crystal	space group	case	theory	result
Y2InGaO6	P-6m2	+2% biaxial strain in the (0001) plane	PBEsol	average electron effective mass 0.37 m₀
LaLu<sub>3</sub>S<sub>4</sub>	Pm-3m, #221	-	SevenNet-0 (machine-learned potential)	formation energy per atom -1.9 eV/atom
Fe3CoB4	Pm	-1% uniaxial strain along [001]	r²SCAN	magnetic moment per atom 0.7 μB/atom
Hf<sub>3</sub>S<sub>4</sub>Se<sub>2</sub>	P-3m1, #164	-	SevenNet-0+D3(BJ) (machine-learned potential)	bulk modulus B<sub>0</sub> 43 GPa